Simulation summary

At the r2SCAN level, Tl<sub>2</sub>RbCsF<sub>4</sub> (space group P2/m) shows an electron mass (at 7° from the normal to the ab plane) of 0.42 m_e, an electron mass (along b) of 0.51 m_e and an electron mass (at 7° from a) of 0.57 m_e.
At the r2SCAN level, Ti<sub>2</sub>GeO<sub>6</sub> (space group P4<sub>2</sub>/mnm) shows an electron mass (in the ab plane) of 3.1 m_e and an electron mass (along c) of 0.63 m_e.
At the r2SCAN level, ZnNa<sub>2</sub>H<sub>4</sub> (space group Pnma) shows an electron mass (along c) of 0.46 m_e, an electron mass (along a) of 0.47 m_e and an electron mass (along b) of 2.0 m_e.
According to r2SCAN, AgCsF<sub>2</sub> (space group Cmcm) has an electron mass (along c) of 0.56 m_e, an electron mass (along b) of 0.57 m_e and an electron mass (along a) of 0.61 m_e.
According to r2SCAN, NbON (space group Fdd2) has an electron mass (along b) of 0.37 m_e, an electron mass (along c) of 0.84 m_e and an electron mass (along a) of 4.4 m_e.
At the r2SCAN level, MgLaON (space group Pmc2<sub>1</sub>) shows an electron mass (along a) of 0.24 m_e, an electron mass (along c) of 0.60 m_e and an electron mass (along b) of 0.63 m_e.
At the r2SCAN level, VTiCrSe<sub>4</sub> (space group Cm) shows an electron mass (along b) of 0.82 m_e, an electron mass (at 31° from [101]) of 2.3 m_e and an electron mass (at 12° from [10−1]) of 15 m_e.
According to r2SCAN, CuAgSe (space group Pnma) has an electron mass (along b) of 0.39 m_e, an electron mass (along c) of 0.58 m_e and an electron mass (along a) of 0.82 m_e.
According to r2SCAN+U+rVV10, VK<sub>2</sub>Br<sub>4</sub>Cl<sub>2</sub> (space group C2/m) has an electron mass (at 15° from the normal to the bc plane) of 2.4 m_e and an electron mass (across that direction) of 3.2 m_e.
According to r2SCAN+rVV10, InGdBr<sub>6</sub> (space group C2) has an electron mass (at 19° from the normal to the bc plane) of 0.78 m_e, an electron mass (along b) of 0.95 m_e and an electron mass (at 19° from c) of 2.3 m_e.
According to r2SCAN, WCs<sub>3</sub>H<sub>7</sub> (space group Fmm2) has an electron mass (along c) of 1.0 m_e, an electron mass (along b) of 1.1 m_e and an electron mass (along a) of 1.4 m_e.
According to r2SCAN+rVV10, LiCl<sub>3</sub> (space group P2<sub>1</sub>/m) has an electron mass (at 27° from the normal to the bc plane) of 2.3 m_e and an electron mass (along b) of 2.7 m_e.
According to r2SCAN+rVV10, AlHBr<sub>4</sub> (space group C2/c) has an electron mass (at 3° from [101]) of 0.71 m_e, an electron mass (along [10−1]) of 3.2 m_e and an electron mass (along b) of 32 m_e.
At the r2SCAN level, CdRb<sub>2</sub>CsF<sub>5</sub> (space group Immm) shows an electron mass (along c) of 0.49 m_e, an electron mass (along a) of 0.50 m_e and an electron mass (along b) of 0.53 m_e.
At the r2SCAN+rVV10 level, PuLiCsCl<sub>4</sub> (space group P2<sub>1</sub>/m) shows an electron mass (along b) of 10 m_e.
According to r2SCAN+U, FeTe<sub>2</sub>O<sub>5</sub> (space group Pna2<sub>1</sub>) has an electron mass (along a) of 0.80 m_e, an electron mass (along b) of 1.3 m_e and an electron mass (along c) of 4.2 m_e.
At the r2SCAN+rVV10 level, NaInBr4 (space group P212121) shows an electron mass (along b) of 0.44 m_e, an electron mass (along a) of 0.46 m_e and an electron mass (along c) of 0.52 m_e.
At the r2SCAN+U level, clinopyroxene MnGeO<sub>3</sub> shows an electron mass (at 2° from the normal to the ab plane) of 0.34 m_e, an electron mass (at 2° from a) of 0.38 m_e and an electron mass (along b) of 0.40 m_e.
At the r2SCAN+rVV10 level, TbKGeS<sub>4</sub> (space group P2<sub>1</sub>) shows an electron mass (along b) of 0.55 m_e, an electron mass (at 2° from a) of 1.8 m_e and an electron mass (at 2° from the normal to the ab plane) of 35 m_e.
At the r2SCAN level, BiAg<sub>2</sub>Na<sub>4</sub>P (space group Amm2) shows an electron mass (along a) of 0.17 m_e, an electron mass (along c) of 0.51 m_e and an electron mass (along b) of 0.79 m_e.
At the r2SCAN level, PaCuNaS<sub>3</sub> (space group Cmcm) shows an electron mass (along a) of 2.7 m_e, an electron mass (along b) of 8.3 m_e and an electron mass (along c) of 10 m_e.
At the r2SCAN+rVV10 level, SbTeAt (space group P3m1) shows an electron mass (in the ab plane) of 0.34 m_e and an electron mass (along c) of 0.52 m_e.
At the r2SCAN+rVV10 level, Fe<sub>2</sub>RbSe<sub>3</sub> (space group Cmcm) shows an electron mass (along c) of 3.5 m_e, an electron mass (along b) of 4.9 m_e and an electron mass (along a) of 5.2 m_e.
According to r2SCAN+rVV10, trigonal Ga<sub>2</sub>FeS<sub>4</sub> has an electron mass (in the ab plane) of 8.7 m_e and an electron mass (along c) of 7.0 m_e.
According to r2SCAN+rVV10, Ba<sub>4</sub>KAs<sub>3</sub>O (space group I4/mcm) has an electron mass (in the ab plane) of 0.67 m_e and an electron mass (along c) of 6.9 m_e.
At the r2SCAN+U level, AgCrSe<sub>2</sub>O<sub>6</sub> (space group Pna2<sub>1</sub>) shows an electron mass (along c) of 0.87 m_e, an electron mass (along b) of 0.91 m_e and an electron mass (along a) of 1.6 m_e.
At the r2SCAN+U level, MoTiBa<sub>2</sub>O<sub>6</sub> (space group I4/mmm) shows an electron mass (in the ab plane) of 0.40 m_e.
According to r2SCAN+U, PdCoLi<sub>4</sub>O<sub>6</sub> (space group C2) has an electron mass (at 4° from [101]) of 16 m_e, an electron mass (along b) of 16 m_e and an electron mass (at 4° from [10−1]) of 23 m_e.
According to r2SCAN+rVV10, YHBrCl (space group R3m) has an electron mass (in the ab plane) of 2.0 m_e and an electron mass (along c) of 1.6 m_e.
According to r2SCAN+rVV10, C<sub>11</sub>H<sub>15</sub>ClN<sub>4</sub>O (space group P-1) has an electron mass (at 4° from a) of 9.0 m_e.
At the r2SCAN+rVV10 level, OsKOBr<sub>4</sub> (space group C2/m) shows an electron mass (at 4° from a) of 1.8 m_e, an electron mass (at 4° from the normal to the ab plane) of 10 m_e and an electron mass (along b) of 13 m_e.
At the r2SCAN+rVV10 level, Na2Ga2Te3S (space group C2) shows an electron mass (at 20° from c) of 0.24 m_e, an electron mass (along b) of 0.29 m_e and an electron mass (at 20° from the normal to the bc plane) of 0.30 m_e.